DFT results

[r2SCAN] SrPbTa2O6 (Fm-3m, #225): density of electronic states g(E) within roughly 0.4 eV on either side of the Fermi level = 0.312 states/eV per atom
[MACE-MPA-0 (machine-learned potential)] CsKNiF6 (F-43m): modulus of rigidity (Hill average) = 10.74 GPa, E_VRH = 28.19 GPa, C11 = 38.28 GPa, C12 = 18.42 GPa, C44 = 11.31 GPa
[PBEsol] Cs2PbSnI6 (P4/m, #83), -1% biaxial strain in the (001) plane: cell volume per atom = 45.6 Å³ per atom
[MACE-MPA-0+D3(BJ) (machine-learned potential)] NaBiZr2O6 (P4/mmm, #123): cell volume per atom = 14.2 Å³ per atom
[LDA] SbF3 (Fm-3m, #225): lowest optical phonon frequency at Γ (imaginary shown as negative) = -202.4 cm⁻¹
[PBE+D3(BJ)] CdSnO2 (P4mm, #99): lattice parameter along the a axis = 3.968 Å, mass density = 6.416 g/cm3, average distance from each atom to its closest neighbor = 2.221 Å
[PET-OMat-S (machine-learned potential)] RuCo2MnNi4 (P-4m2, #115) (remark: without LO-TO splitting): ω_max(Γ) = 266 cm⁻¹
[MACE-MPA-0 (machine-learned potential)] HfZr3O8 (C222, #21), +2.25% biaxial strain in the (001) plane: cell volume per atom = 15.1 Å³ per atom